DFT results

According to r2SCAN, Tl on Au sites at the Σ9 (221)[1-10] STGB in fcc Au (0 K tensile test normal to the grain boundary with no lateral cell relaxation, one Tl atom for every 0.51 nm² of boundary, 76-site bicrystal model measuring 5.8 Å in its narrowest direction with a boundary every 13 Å) (remark: not checked against measurements) has a last normal stress before it first gives way of 6.0 GPa.